First-principles data

Formula & Case & Method & Remark & Mean reaction energy per molecule [eV] & Adsorption reaction energy of the weakest-bound molecule in the layer (negative = exothermic) [eV] \\
\hline
Si(100)-(2×1), with one Cl on each dimer atom & full inhibitor layer of butanethiol (bound by BuSH + Cl* → C4H9S* + HCl), 1.18 nm² cell, 6.8 molecules per nm² & rev-vdW-DF2//r2SCAN+rVV10 & r2SCAN+rVV10 missed its lab check on layers' densities and losses; the full layer is unfavourable at 200 °C and 100 Pa; this layer may not form & 0.16 & 0.13 \\
methylated amorphous SiO2 (a model of SiOCH), with 2.8 Si-CH3 and 1.4 OH per nm² & full inhibitor layer of HCOOH (bound by HCOOH + OH* → CHO2* + H2O), 1.45 nm² cell, 1.4 molecules per nm² & optB88-vdW//r2SCAN+rVV10 & r2SCAN+rVV10 missed its lab check on layers' densities and losses; another form might fill its gaps; one patch of a glass that a learned potential made; the full layer is unfavourable at 200 °C and 100 Pa; the slab may have a lower form & 0.27 & 0.49 \\
clean copper (111) surface & full inhibitor layer of butylphosphonic acid (bound by BuPO3H2 → PC4H10O3* + ½ H2), surface cell area 1.48 nm², 5.4 molecules nm⁻² & optB88-vdW//r2SCAN+rVV10 & r2SCAN+rVV10 missed its lab check on layers' densities and losses & -1.60 & -1.60 \\
clean molybdenum (110) surface & full inhibitor layer of butylphosphonic acid (bound by BuPO3H2 → PC4H10O3* + ½ H2), surface cell area 1.54 nm², 5.9 molecules nm⁻² & RPBE//r2SCAN+rVV10 & r2SCAN+rVV10 missed its lab check on layers' densities and losses & -0.29 & 2.76 \\
bare Ru(0001) & full inhibitor layer of trimethylamine (bound by NMe3 → C3H8N* + ½ H2), 1.57 nm² cell, 3.2 molecules per nm² & RPBE//r2SCAN+rVV10 & r2SCAN+rVV10 missed its lab check on layers' densities and losses & 0.69 & 1.29 \\
amorphous Al2O3 with 7.2 OH per 100 Å² of surface & full inhibitor layer of tris(dimethylamino)(methyl)silane (bound by SiMe(NMe2)3 + H* → SiC5H15N2* + C2H7N), surface cell area 1.11 nm², 1.8 molecules nm⁻² & optB88-vdW//r2SCAN+rVV10 & r2SCAN+rVV10 missed its lab check on layers' densities and losses; one patch of a glass that a learned potential made; the full layer is bonded otherwise than a lone molecule; the slab has a lower form & -1.57 & -1.53 \\
amorphous HfO2 with 6.7 OH per 100 Å² of surface & full inhibitor layer of hexanethiol (bound by HexSH + OH* → C6H13S* + H2O), surface cell area 1.19 nm², 4.2 molecules nm⁻² & rev-vdW-DF2//r2SCAN+rVV10 & r2SCAN+rVV10 missed its lab check on layers' densities and losses; one patch of a glass that a learned potential made; the full layer is unfavourable at 200 °C and 100 Pa & -0.11 & 0.09 \\
clean TiN (100) facet & full inhibitor layer of pyrrole (bound by pyrrole → C4H4N* + ½ H2), surface cell area 1.78 nm², 3.9 molecules nm⁻² & RPBE//r2SCAN+rVV10 & r2SCAN+rVV10 missed its lab check on layers' densities and losses & 0.12 & 0.65 \\